* gas-phase reaction GaH2(OH) → GaH2 + OH: a collision-limit estimate on ωB97M(2)//PBE0-D3(BJ) (remark: not checked against measurements) log10 of an upper bound on the high-pressure rate constant in s⁻¹ (200 °C) -32.9, log10 of an upper bound on the high-pressure rate constant in s⁻¹ (300 °C) -24.1, log10 of an upper bound on the high-pressure rate constant in s⁻¹ (400 °C) -17.9
* an O vacancy near the interface of amorphous HfO2 on amorphous InGa3Zn2O8, 5.5 Å into the amorphous HfO2 from interface 2, at a site bonded to 4 Hf: HSE (remark: one site in one model; one charge is only metastable; this method missed its lab check) transition level above valence band of amorphous InGa3Zn2O8 (+1/0) 3.67 eV, transition level below conduction band of amorphous InGa3Zn2O8 (+1/0) -0.81 eV, transition level above valence band of amorphous HfO2 (+1/0) 3.57 eV, transition level below conduction band of amorphous HfO2 (+1/0) 1.98 eV
* Ru(0001) (clean surface), C atom (in C5H4; bonded to H and 2 C, and to Ru of the surface; C-C 1.47 to 1.48 Å, C-surface Ru 2.10 Å; one of 2 alike) of the adsorbed product of the step C5H5* → C5H4* + H* (earlier: Cp is adsorbed alone), adsorption density 0.99 nm⁻²: RPBE ΔSCF on r²SCAN+rVV10 geometries (remark: its lab check passed, but had no case like this; the product may have lower forms) core-level C 1s binding energy (from the Fermi level, calibrated to one measured line) 283.69 eV
* InGaZnO4 in a low-density amorphous state at 4.75 g/cm³, O atom (neighbours Zn at 2.00 Å (which has 4 O), In at 2.03 Å (6 O), In at 2.09 Å (5 O); 3.78 Å from the defect) at an O vacancy (charge 0; the missing O was bonded to 3 In; nearest metals In at 1.9 Å, In at 2.1 Å, In at 2.4 Å, Ga at 3.3 Å and Ga at 3.6 Å): r²SCAN (remark: not checked against measurements; a learned potential made the glass; with the core hole its sign may differ) initial-state O 1s binding-energy shift (relative to its element's mean in the defect-free film) -0.81 eV, initial-state O 1s binding-energy shift (relative to the same atom without the defect) -1.02 eV
* gas-phase reaction Cu(hfac)(OH2) → Cu(hfac) + H2O, hfac: hexafluoroacetylacetonato: a collision-limit estimate on CCSD(T)//PBE0-D3(BJ) (remark: not checked against measurements) log10 of an upper bound on the high-pressure rate constant in s⁻¹ (200 °C) 7.1, log10 of an upper bound on the high-pressure rate constant in s⁻¹ (300 °C) 8.7, log10 of an upper bound on the high-pressure rate constant in s⁻¹ (400 °C) 9.9
* SrVO3(001)/wz-AlN(0001)/SrVO3(001) heterostructure in short circuit with SrO electrode termination at both interfaces, 8 cation planes thick, cubic perovskite SrVO3 strained to fit the film, single domain: LDA on r²SCAN+rVV10 geometries (remark: the same calculation in r2SCAN+rVV10 missed its lab check; an electrode reconstructed; an interface reacted; sensitive to spin; a band edge is near the Fermi level in r2SCAN+rVV10, so carriers may spill into the film; includes any change in the interface's bonding) change in the electron barrier on polarization switching (pointing away from the electrode minus toward it) 4.05 eV
* gaseous LiCl⁺, doublet, cation of: lithium chloride: ωB97X-D3(BJ) Hirshfeld charge on the Li atom 0.78 e, Hirshfeld charge on the Cl atom 0.22 e, Hirshfeld spin population on the Li atom 0.02, Hirshfeld spin population on the Cl atom 0.98
* wurtzite-structure Al0.67Sc0.33N with 8.33% of its cation sites occupied by Y, (0001) film, εxx = εyy = +2%, single SQS cell (Al28Sc16Y4N48): r²SCAN+rVV10 (remark: not checked against measurements) longitudinal sound speed along c at open circuit 8.08 km/s
* gas-phase dissociative electron attachment e⁻ + InH2Et → InHEt⁻ + H: ωB97M-V//ωB97X-D3(BJ) (remark: not checked against measurements) thermochemical threshold energy at 0 K 1.75 eV
* bare (100) face of W, one impact of a neutral 15 eV He atom, normal incidence, impact parameters 1.08 Å to top-layer W and 1.44 Å to W at depth 1.5 Å, slab at 0 K, depth measured from the topmost host atom, positive inward: r²SCAN molecular dynamics (remark: one trajectory, not a mean) gain in potential energy (at 87.8 fs) 1.63 eV
* baddeleyite-type HfO2, Cr_Hf defect, charge -2, spin 2, about C1 symmetry, nucleus: Hf with 7 O at 2.04 to 2.28 Å, 3.48 Å from the atom with the most spin, mean of 2 alike: r²SCAN on HSE06 geometries (remark: hardly checked against measurements for such a metal; the isotropic part lacks core polarization) isotropic ¹⁷⁷Hf hyperfine coupling a 1.59 MHz, axial ¹⁷⁷Hf hyperfine coupling b (A∥ = a + 2b) 0.09 MHz
* bare TiN(100), reaction [C6H13S]* + MoO2Cl2 → Cl* + [C6H13S]MoO2Cl at a full inhibitor layer of hexanethiol (bound by HexSH → C6H13S* + ½ H2; 5.6 per nm²), 1.78 nm² cell: rev-vdW-DF2//r²SCAN+rVV10 (remark: not checked against measurements; other bonds change too) reaction energy (from the separated reactants to the separated products) 1.21 eV
* the reaction Ir(Me-amd)* + O* → Ir* + CH3NC(CH3)(O)NCH3* on Ir(111), Me-amd: N,N'-dimethylacetamidinate: rev-vdW-DF2 (remark: the saddle is only one stage's, and another may be higher; DFT didn't follow the whole path) Ir-N distance in the transition state (breaking bond) 2.05 Å, C-O distance in the transition state (forming bond) 2.04 Å, magnitude of the transition state's imaginary frequency (rigid slab) 270 cm-1, net Bader charge on the adsorbate in the transition state -0.70 e, zero-point correction to the forward barrier 0.02 eV
* the gas-phase dissociative electron attachment e⁻ + MoCl4(NEt2) → MoCl4 + NEt2⁻: ωB97M-V//ωB97X-D3(BJ) (remark: not checked against measurements) thermochemical threshold energy at 0 K 1.09 eV
* AlEt3 adsorbed on bare CoSi2(111), ending in a Si-Co-Si trilayer, coverage 0.91 × 10¹⁴ cm⁻², molecular state: r²SCAN+rVV10 (remark: not checked against measurements; counts from the monomer, though the vapour can be largely dimers; at best metastable, as a reacted form is lower in r2SCAN+rVV10) adsorption energy (negative if bound) -1.02 eV
* amorphous oxide of In and Zn in the atomic ratio 1:1, Zn atom (bonded to 4 O; 3.07 Å from the defect) at interstitial H (charge -1; as H on metal; nearest metals Zn at 1.7 Å, In at 1.8 Å, In at 3.1 Å, Zn at 3.1 Å and In at 3.3 Å): LAK on r²SCAN geometries (remark: such values missed their lab check; a learned potential made the glass; usually not the lowest form at this charge; includes a lasting rearrangement of the glass; the sign means little, as η is near 1) quadrupole coupling C_Q of ⁶⁷Zn -17.4 MHz
* bare Mo(110), reaction Ru(tmm)(CO)3 → Ru(tmm)(CO)2* + CO* (Ru(tmm)(CO)3 = tricarbonyl(trimethylenemethane)ruthenium) at a full inhibitor layer of butanal (bound by butanal → C4H7O* + ½ H2; 5.9 per nm²), less one molecule per cell,, 1.54 nm² cell, gas at 10 Pa: transition-state theory on rev-vdW-DF2//r²SCAN+rVV10 (remark: not checked against measurements; a spectator ligand has slipped on or left its metal; from a constrained structure, not a true saddle; the inhibitors move aside, over an unknown barrier; the top may be a constrained point on the way into the layer; with estimated vibrations) log10 of the net rate per site in s⁻¹, ignoring competing reactions (150 °C) -25.0, log10 of the net rate per site in s⁻¹, ignoring competing reactions (250 °C) -20.8, log10 of the net rate per site in s⁻¹, ignoring competing reactions (350 °C) -18.1
* fcc copper(111) electrodes sandwiching roughly 20 Å of melt-quenched TaN, minimum energy among 3 small samples, stack listed from the bottom, parallel close-packed rows, electrodes aligned with each other: r²SCAN (remark: a learned potential made the glass) net Bader charge per area of the lower Cu -2.2 e/nm², net Bader charge per area of the TaN 4.8 e/nm², net Bader charge per area of the upper Cu -2.5 e/nm²
* hexagonal ZrRuAs, r²SCAN geometry: LAK + Boltzmann transport with a constant relaxation time (remark: the same calculation in r2SCAN missed its lab check on Hall coefficients for a constant mean free path; so anisotropic that a polycrystal's value can lie far from the mean) ordinary weak-field Hall coefficient at 295 K (negative if electron-like) (field along a) -0.462 ×10⁻¹⁰ m³/C, ordinary weak-field Hall coefficient at 295 K (negative if electron-like) (field along c) 19.5 ×10⁻¹⁰ m³/C, ordinary weak-field Hall coefficient at 295 K (negative if electron-like) (averaged over directions) 6.21 ×10⁻¹⁰ m³/C
* aqueous equilibrium [TaO(OH)3(H2O)2] + HSO3⁻ + H⁺ ⇌ [Ta(SO3)(OH)3(H2O)] + 2 H2O, ligand, in any protonation state: sulfite: ωB97M-V/SMD//B3LYP-D4 with 12 explicit outer waters plus a DLPNO-CCSD(T) correction found without them (remark: not checked against measurements, and ωB97M-V/SMD's mean absolute error on binding constants is 1.8 log units) log10 of the equilibrium constant at 25 °C 3.7
* 4 ML MoSe2 with layer sequence (AbA)(BcB)(CaC)(AbA), site order bottom to top, uppercase = anion, E_ext = D/ε0 along +z (up), fixed ions, ΔV = V_vac(top) − V_vac(bottom), bare E_ext drop excluded: LDA (remark: not checked against measurements) electrostatic potential step at 2 V/nm 4311.6 mV
* AlN (P63mc), ordered alloy with Y substituting for 1 of 2 Al atoms, wurtzite-type, uncharged AlYN2 cell in space group P3m1 with full (0001) monolayers of Y, [0001] tensile loading with all other stresses relaxed to zero: RPBE (remark: not checked against measurements; earlier instabilities weren't tested) ideal tensile strength (first peak of the true stress) 21.7 GPa, engineering tensile strain at the peak stress 17.5 %, change in the ideal tensile strength from the pure host's -38.9 %
* Mo/o-Hf0.5Zr0.5O2/Mo stack in short circuit ((001)-oriented Pca2_1 film, (110)-oriented metal), 8 cation planes thick, ordered alloy, bcc Mo strained to fit the film, abrupt single-domain model, polarization counted from cubic fluorite, polarized from bottom to top, with one O vacancy between cation planes 2 and 3 from the bottom, on a site that is threefold in the bulk, one per 79 Å², neutral cell, planes counted from the interface that the polarization points away from: r²SCAN+rVV10 (remark: not checked against measurements) density of states at the Fermi level in cation plane 7 0.0085 per eV per cation, density of states at the Fermi level in cation plane 8 0.16 per eV per cation
* an isolated pair of neutral Si and In atoms, lowest electronic state found, spin-unrestricted: scalar-relativistic r²SCAN net number of unpaired spins (0.25 Å apart) 1, net number of unpaired spins (0.3 Å apart) 3, net number of unpaired spins (0.35 Å apart) 1, net number of unpaired spins (0.4 Å apart) 1, net number of unpaired spins (0.45 Å apart) 1, net number of unpaired spins (0.5 Å apart) 1
* anatase TiO2(101) with 7.8 HCl per nm² adsorbed on the clean surface, removal of one surface atom as H2O(g), 1.16 nm² surface cell: rev-vdW-DF2//r²SCAN+rVV10 (remark: not checked against measurements; an upper bound) removal energy (at the easiest site found, with any ligands taken from the surface) 0.56 eV
* α-Al2O3 (R-3c), Ga_Al defect, isotropic average, with 1e20 neutral defects per cm³: PBEsol (partly with r²SCAN force constants) + T-matrix and Boltzmann transport (remark: the same calculation in r2SCAN missed its lab check) lattice thermal conductivity at 300 K (free paths limited by boundaries to 20 nm) 11.5 W/(m K), lattice thermal conductivity at 300 K (free paths limited by boundaries to 100 nm) 18.2 W/(m K), lattice thermal conductivity at 300 K (free paths limited by boundaries to 1000 nm) 26.4 W/(m K)
* β-Si3N4(0001) termination carrying 6.0 NH2 + 6.0 NH per nm², C atom (bonded to 3 H and C; one of 8 alike) of intact adsorbed Hf(OiPr)4, adsorption density 0.67 nm⁻²: PBEsol ΔSCF on r²SCAN+rVV10 geometries (remark: its lab check passed, but had no case like this) core-level C 1s binding energy (from the vacuum level of the adsorbate-free surface, calibrated to one measured line) 289.22 eV
* cleavage of hydrogen from surface-bound CH3NH2, with CH2NH2 and H both staying adsorbed, on tetragonal WSi2(112) terminated by silicon: optB88-vdW//rev-vdW-DF2 (remark: the same calculation in rev-vdW-DF2 missed its lab check) activation barrier from the adsorbed reactant 1.63 eV, energy of the transition state relative to the gas-phase reactant 0.36 eV
* bare (111) face of Pt, one impact of a neutral 6.8 eV Xe atom, 45° off-normal incidence, aimed along a line 0.94 Å from one top-layer Pt atom and 1.90 Å from another, substrate temperature 0 K, depths relative to the highest substrate atom, negative above it: r²SCAN molecular dynamics (remark: one trajectory, not a mean) depth of the projectile (at 1.3 fs) -4.24 Å, depth of the projectile (at 24 fs) -3.72 Å, depth of the projectile (at 44.4 fs) -3.26 Å, depth of the projectile (at 64.8 fs) -2.80 Å, depth of the projectile (at 85.7 fs) -2.35 Å, depth of the projectile (at 103.9 fs) -2.06 Å
* gaseous MoEtCl5: PBE0-D3(BJ) dipole moment 3.18 D, HOMO energy -7.84 eV, calculated HOMO-LUMO gap 2.83 eV, zero-point energy 189.7 kJ/mol, standard entropy at 298 K 467 J/(mol K), harmonic wavenumber of the strongest infrared band 402 cm-1
* gas-phase dissociation BMe2(OSiMe3) → BMe(OSiMe3) + CH3: B2GP-PLYP-D3(BJ)//ωB97X-D3(BJ) (remark: not checked against measurements) bond dissociation energy at 0 K 4.22 eV
* Mn impurity at the Σ9 (114)[1-10] symmetric tilt grain boundary in face-centered cubic Rh, one Rh atom replaced by solute per 1.23 nm² of GB, 0.7 Å from the boundary plane: r²SCAN (remark: this method missed its lab check) segregation energy from a substitutional site in bulk Rh (negative if bound) -0.08 eV